First-principles data

α-cristobalite SiO₂(101) surface with 4.9 single silanol groups per nm², band of the Si-O stretch of OH bonded to Si (mixed with the bend of OH bonded to Si; motion of the slab's own bonds; the lower in wavenumber of 2 such; 2 modes per cell) at the reacting site before the step O-SiMe3* + ZrCp(NMe2)3 → O-Zr(C5H5)(NMe2)2* + SiMe3(NMe2) (earlier: SiMe3(NMe2) binds at O-H and loses NMe2 as HNMe2), in-plane cell area of 1.6 nm² / r²SCAN+rVV10 (remark: such values missed their lab check in r2SCAN+rVV10) / harmonic wavenumber (intensity-weighted mean): 902 cm-1 / harmonic wavenumber with D in place of H: 852 cm-1